| Compound | Case | Method | Remark | Minimum energy thermochemically required for the reaction at 0 K [eV] |
|---|---|---|---|---|
| CHI + H⁺ + 2e⁻ channel in the electron ionization of gas-phase CH2I | - | ωB97M-V//ωB97X-D3(BJ) | not checked against measurements; a ground state's spin is unsure | 17.87 |
| TiCl3 + H⁺ + 2e⁻ channel in the electron ionization of gas-phase TiHCl3 | - | CCSD(T)//ωB97X-D3(BJ) | not checked against measurements; some of this molecule's thresholds have a large triples correction | 15.86 |
| H⁻ + Ir(PF3)3⁺ ion-pair channel of gas-phase IrH(PF3)3 under electron impact | - | PBE0-D3(BJ)//ωB97X-D3(BJ) | not checked against measurements | 10.29 |
| gas-phase DEA reaction HfCl3Br + e⁻ → HfCl2Br⁻ + Cl | - | r²SCAN-D4//ωB97X-D3(BJ) | not checked against measurements | 4.13 |
| MoOBr + O⁺ + 2e⁻ channel in the electron ionization of gas-phase MoO2Br | - | PBE0-D3(BJ)//ωB97X-D3(BJ) | not checked against measurements | 19.85 |
| dissociative attachment process e + GeCl(NH2)2 → Cl⁻ + Ge(NH2)2 in the gas phase | - | CCSD(T)//ωB97X-D3(BJ) | not checked against measurements | -1.56 |
| gas-phase ion-pair formation e⁻ + ZrEtCl3 → ZrEtCl2⁺ + Cl⁻ + e⁻ | - | ωB97M-V//ωB97X-D3(BJ) | not checked against measurements | 8.26 |
| dissociative attachment process e + SiH2ClI → H⁻ + SiHClI in the gas phase | - | CCSD(T)//ωB97X-D3(BJ) | not checked against measurements | 3.08 |
| gas-phase electron-impact dissociative ionization CuCl(NH3) + e⁻ → NH3⁺ + CuCl + 2e⁻ | - | ωB97M-V//ωB97X-D3(BJ) | not checked against measurements | 11.84 |
| gas-phase ion-pair formation e⁻ + NiMe2 → NiMe⁺ + CH3⁻ + e⁻ | - | CCSD(T)//ωB97X-D3(BJ) | not checked against measurements; a ground state's spin is unsure | 9.87 |
| GaH2(OH2) + H⁺ + 2e⁻ channel in the electron ionization of gas-phase GaH3(OH2) | - | ωB97M-V//ωB97X-D3(BJ) | not checked against measurements | 16.94 |
| gas-phase DEA reaction MnBr3 + e⁻ → MnBr2⁻ + Br | - | PBE0-D3(BJ)//ωB97X-D3(BJ) | not checked against measurements | -0.15 |
| the gas-phase dissociative ionization e⁻ + PO2Br → PO2⁺ + Br + 2 e⁻ | - | CCSD(T)//ωB97X-D3(BJ) | not checked against measurements | 13.47 |
| AlF2 + F⁺ + 2e⁻ channel in the electron ionization of gas-phase AlF3 | - | PBE0-D3(BJ)//ωB97X-D3(BJ) | not checked against measurements | 23.79 |
| the gas-phase dissociative electron attachment e⁻ + EtCOMe → CH3CO⁻ + C2H5 | parent molecule: 2-butanone | PBE0-D3(BJ)//ωB97X-D3(BJ) | not checked against measurements | 3.17 |
| gas-phase ion-pair formation e⁻ + SnEtCl3 → SnEtCl2⁺ + Cl⁻ + e⁻ | - | r²SCAN-D4//ωB97X-D3(BJ) | not checked against measurements | 7.82 |
| the gas-phase dissociative electron attachment e⁻ + tmeda → (CH3)2NCHCH2N(CH3)2⁻ + H | parent molecule: tetramethylethylenediamine | ωB97M-V//ωB97X-D3(BJ) | not checked against measurements | 3.81 |
| the gas-phase dissociative ionization e⁻ + InMeF → InMe⁺ + F + 2 e⁻ | - | ωB97M-V//ωB97X-D3(BJ) | not checked against measurements | 11.05 |
| gas-phase dissociative ionization e⁻ + SnMeBr → SnBr + CH3⁺ + 2 e⁻ | - | ωB97M-V//ωB97X-D3(BJ) | not checked against measurements | 12.08 |
| gas-phase dissociative ionization e⁻ + CH2SiMe3 → CH3Si(CH)(CH3)2 + H⁺ + 2 e⁻ | parent molecule: trimethylsilylmethyl radical | PBE0-D3(BJ)//ωB97X-D3(BJ) | not checked against measurements | 17.93 |
| dissociative attachment process e + BH(AsH3) → H⁻ + B(AsH3) in the gas phase | - | ωB97M-V//ωB97X-D3(BJ) | not checked against measurements; a ground state's spin is unsure; a species has a lower, rearranged form; the neutral has a lower form | 2.76 |
| gas-phase DEA reaction YOCl + e⁻ → YCl⁻ + O | - | r²SCAN-D4//ωB97X-D3(BJ) | not checked against measurements | 6.11 |
| neutral loss of NH3 on electron ionization of gaseous LaCl3(NH3) (products: LaCl3⁺ + NH3 + 2 e⁻) | - | B2GP-PLYP-D3(BJ)//ωB97X-D3(BJ) | not checked against measurements | 11.40 |
| reaction Fe(C2H4)(CO)4(g) + e⁻ → Fe(C2H4)(CO)3⁻(g) + CO(g) | - | r²SCAN-D4//ωB97X-D3(BJ) | not checked against measurements; the double hybrid and the other functionals disagree | -0.58 |
| gas-phase dissociative ionization e⁻ + GeMe2I2 → GeMe2I⁺ + I + 2 e⁻ | - | r²SCAN-D4//ωB97X-D3(BJ) | not checked against measurements | 9.68 |
| CF3C(O)CF2 + F⁺ + 2e⁻ channel in the electron ionization of gas-phase (CF3)2CO | parent molecule: hexafluoroacetone | ωB97M-V//ωB97X-D3(BJ) | - | 22.14 |
| gas-phase ion-pair formation e⁻ + MoCl4(PMe3) → MoCl3(PMe3)⁺ + Cl⁻ + e⁻ | - | B2GP-PLYP-D3(BJ)//ωB97X-D3(BJ) | not checked against measurements | 6.37 |
| gas-phase dissociative ionization e⁻ + MoCp(allyl)(CO)2 → MoCp(CO)2⁺ + allyl + 2 e⁻ | - | PBE0-D3(BJ)//ωB97X-D3(BJ) | not checked against measurements; a ground state's spin is unsure | 10.27 |
| gas-phase dissociative ionization e⁻ + CuCp(OH2) → CuCp⁺ + H2O + 2 e⁻ | - | B2GP-PLYP-D3(BJ)//ωB97X-D3(BJ) | not checked against measurements | 8.47 |
| the gas-phase dissociative ionization e⁻ + WCl2Br → WClBr + Cl⁺ + 2 e⁻ | - | CCSD(T)//ωB97X-D3(BJ) | not checked against measurements; a ground state's spin is unsure | 17.27 |
| the gas-phase dissociative ionization e⁻ + Fe(CO)2(NO)2 → Fe(CO)2(NO) + NO⁺ + 2 e⁻ | - | PBE0-D3(BJ)//ωB97X-D3(BJ) | not checked against measurements | 11.42 |
| gas-phase ion-pair formation e⁻ + ZrMe4 → ZrMe3⁺ + CH3⁻ + e⁻ | - | CCSD(T)//ωB97X-D3(BJ) | not checked against measurements | 9.50 |